First-principles data

[PET-OMat-S (machine-learned potential)] Ti₅Ru₃ (space group P4/mmm): formation energy = -0.6 eV/atom
[MGGAC] CaHOBr (space group P6₃mc): CBM effective mass = 0.40 m0
[EAM (force field)] PtCoAl (space group Pnma): bulk modulus K = 189 GPa
[HSE06] PbTa₂O₂F₈ (space group P1̄): theoretical direct band gap = 6.074 eV